First-principles data

PBEsol ΔSCF on r2SCAN geometries gives O(C)–B(C) in 4H-SiC (4H polytype, charge +1, on the C site with 4 Si at 1.89 Å and the C site with 4 Si at 1.88 to 1.90 Å, atom: B with 4 Si at 1.85 to 1.95 Å, part of the defect) (remark: such values missed their lab check, which had only other elements) a B 1s core-level binding energy shift relative to substitutional B on the Si site in charge state -1 of -2.56 eV.